1. Zr on Cu's site in amorphous Cu50Ta50, mean over sites: RPBE on r2SCAN geometries (remark: not checked against measurements; a learned potential made the glass; only 1 site gave a value; sites were chosen for an easy hop of the host's atom) binding energy to a neighbouring Cu vacancy (positive if they attract) 0.00 eV, barrier to hop into a neighbouring Cu vacancy 0.37 eV